{"compound": "N4 Ti6 Zn1", "space_group": "P6_3/mmc", "method": "r²SCAN", "remark": "the magnetic order is undecided", "magnetization M [μ_B/atom]": 0.05}
{"compound": "C2 Cd3 F5 La1 N4", "space_group": "Cm", "method": "DD-RSH-CAM with spin-orbit coupling", "calculated E_gap [eV]": 4.92}
{"compound": "pyrophyllite dehydroxylate (Al2Si4O11)", "method": "r2SCAN+rVV10", "D_calc [g cm⁻³]": 2.63, "E_hull (compound itself excluded from the hull) [meV/atom]": 56, "cohesive energy [eV/atom]": 6.49}
{"compound": "AlIr2O6", "space_group": "P42/mnm", "method": "r²SCAN", "shear modulus G [GPa]": 125, "E-modulus [GPa]": 325}
{"compound": "Cs2 Mo1 S4", "space_group": "Pnma", "method": "HSE06, with r2SCAN's spin-orbit correction", "calculated bandgap of the PV cell absorber [eV]": 2.55}
{"compound": "Pb1 S1", "space_group": "Cmcm", "method": "HSE06", "calculated minimum direct band gap [eV]": 1.68, "measured": "Pb1 S1 (rocksalt, Fm-3m): smallest direct gap = 0.41 eV (300 K)"}
{"compound": "C2H6TeI2(110) surface", "space_group": "C2/c", "method": "r²SCAN", "surface energy [J/m^2]": 0.03}
{"compound": "N8 Si5 Sr2", "space_group": "Pmn2_1", "method": "r²SCAN", "volume per atom [Å^3/atom]": 12.1}
{"compound": "inverse spinel CoFe2O4", "space_group": "Imma", "method": "derived from the RPA on the spins' coupling (on r2SCAN+U's orbitals)", "EFM − E_AFM for the lowest antiparallel configuration (RPA) [meV per magnetic atom]": 204}
{"compound": "Tl2Fe(SO4)2·6H2O", "space_group": "P2_1/c", "method": "r2SCAN+U", "volume per atom [Å^3/atom]": 11.0}
{"compound": "B3 Nb1", "space_group": "C2/c", "method": "r²SCAN", "D_calc [g cm⁻³]": 6.01, "E_hull (compound itself excluded from the hull) [meV/atom]": 95, "cohesive energy [eV/atom]": 6.74, "total density of states (TDOS) at EF [per eV per atom]": 0.22}
{"compound": "K1 Rb1 S1", "space_group": "Pnma", "method": "HSE06", "calculated minimum direct band gap [eV]": 3.30, "calculated band gap in the presence of spin-orbit coupling [eV]": 3.29}
{"compound": "Lu2Fe2Cl", "space_group": "P63/mmc", "method": "r²SCAN", "shear modulus G [GPa]": 24, "E-modulus [GPa]": 64}
{"compound": "FeCoSi", "space_group": "Pnma", "method": "PBEsol", "shear modulus G [GPa]": 116, "E-modulus [GPa]": 300}
{"compound": "ferropseudobrookite (FeTi2O5)", "method": "HSE06", "calculated E_gap [eV]": 2.03}
{"compound": "Ba1 Co1 Si2", "space_group": "Cmcm", "system": "no spin", "method": "r²SCAN", "volume per atom [Å^3/atom]": 20.2}
{"compound": "SrAuO2", "space_group": "C2/m", "method": "AFQMC on cohesion (with the RPA's size correction)", "E_coh (AFQMC) [eV/atom]": 4.33, "ratio of the correlation contribution to the total cohesive energy [%]": 51}
{"compound": "lime (CaO)", "method": "r2SCAN+rVV10", "magnetization M [μ_B/atom]": 0.00}
{"compound": "Ruddlesden-Popper Sr3Fe2O7", "system": "double counting: following, bands: pbesol, kelvin: 600", "method": "PBEsol+DMFT at 600 K", "smaller of the magnetic-ion shares of the valence and conduction band edge states in DMFT, taken as 0 when no gap exists or a wide band sets it [%]": 0.00}
{"compound": "As1 O1 Sb1 Sr4", "space_group": "I4mm", "method": "diffusion Monte Carlo on cohesion (with LDA's fixed nodes)", "E_coh (DMC) [eV/atom]": 3.90}
{"compound": "Sc4AuCd3", "space_group": "P4/mmm", "system": "(214) surface", "method": "r²SCAN", "remark": "perhaps lowered by a distortion", "surface energy [J/m^2]": 1.30}
{"compound": "Hf1 Ti3", "space_group": "P6_3/mmc", "method": "r²SCAN", "enthalpy of formation [eV/atom]": 0.03}
{"compound": "Cr3 Ga1 S6", "space_group": "P3m1", "method": "r²SCAN", "shear modulus G [GPa]": 41, "E-modulus [GPa]": 105}
{"compound": "La1 Ni3 Rh2", "space_group": "Cmmm", "method": "r²SCAN", "remark": "the magnetic order is undecided", "magnetization M [μ_B/atom]": 0.00}